Crystal; Symmetry; Case; Theory; Remark; Result
TaWC; P3m1; -; PET-OMat-S (machine-learned potential); -; cell volume per atom 13 A^3/atom
GeSiTaZr; Pmm2, #25; at p = 8 GPa; AM05; -; electronic DOS in a window of about ±0.2 eV centered on the Fermi energy 0.430 states/eV per atom
β-LiO₂Rh; -; -; PET-OMat-S (machine-learned potential); -; cell volume per atom 10 A^3/atom
GaAlN2; P-6m2; -; DFT-LDA; -; E_f -1.1 eV per atom
Cl₈ScTa; P2, #3; +4.5% shear, axes [010] and [100]; GLLB-SC; -; effective mass of electrons 3.25 m_0
CsBrF₆ (cesium hexafluorobromate); R3̄, #148; -2.25% axial strain in the [0001] direction; GGA-PBEsol; -; mean strain normal to the load axis 0.518 %
AlGaPSb; Pmm2, #25; -; r²SCAN+D3(BJ); -; harmonic average of the effective mass of holes over crystal directions 0.201 m_0
Ge2SiN4; Pm; -1% uniaxial strain along [010]; DFT-LDA; -; "longest center-to-vertex distance in the N coordination polyhedron 1.857 angstrom; mean strain normal to the load axis 0.211 %"
CdHgSeTe; R3m, #160; biaxial ε∥ = +2%, (0001) plane; GGA-PBE; -; frequency of the lowest Γ-point optical mode (negative values denote imaginary frequencies) 26.06 cm⁻¹
SnCSi6; P-42m; -; SevenNet-l3i5 (machine-learned potential); -; cell volume per atom 19 A^3/atom
Cl₁₂Cs₄HfTi; R3̄m, #166; at p = 8 GPa; GGA-PBEsol; -; cell volume per atom 23 A^3/atom
Fe (iron); Im3̄m, #229; relaxed from Fmmm; TPSS; doubtful: it includes the strain energy of another functional's geometry; energy relative to the body-centred cubic (bcc) structure -4.04 meV atom⁻¹
CoNiSi; F-43m; -; WC; -; "electronic DOS in a window of about ±0.2 eV centered on the Fermi energy 1.548 states/eV per atom; Fermi velocity averaged over the Fermi surface 1.970 10⁵ m/s; near-EF spin polarization -63.26 %; maximum site-projected spin moment 1.144 μB"
delafossite CuAlO2; R-3m; -; TPSS; doubtful: it includes the strain energy of another functional's geometry; structural energy difference relative to the R3m form -456.9 meV atom⁻¹
GeSi3O8; C2/m; -1.5% biaxial strain in the (100) plane; DFT-LDA; -; harmonic average of the effective mass of holes over crystal directions 1.329 m_0
GeO₈Si₂Sn; P1, #1; biaxial ε∥ = -3%, (001) plane; HSE06@PBE; -; calculated minimum direct band gap 5.061 eV